Crystal	System	Theory	Remark	Core-level Ga 2p3/2 binding-energy shift (relative to the substrate's own line) [eV]
amorphous InGaZnO4 with 6.9 OH per nm²	Ga atom (in C2H6Ga; bonded to 2 C, and to 2 O of the surface) of reacted GaMe3 (split into C2H6Ga (on O) and CH3 (on Ga)), coverage 0.86 per nm²	PBEsol ΔSCF on r2SCAN+rVV10 geometries	its lab check passed, but had no case like this; one small patch, and a learned potential made the glass; the surface is metastable, as it has a lower form; other products may be lower	0.14